First-principles data

Br<sub>3</sub>InMg (Cmcm, orthorhombic); r2SCAN+rVV10; calculated band gap 2.9 eV
NaSSn<sub>2</sub> (R-3m, rhombohedral); r2SCAN+rVV10; calculated band gap 0.0 eV